Computed values

DFT-r2SCAN run on ZnFe14Cr in Cmmm, orthorhombic finished: calculated VBM–CBM gap = 0.00 eV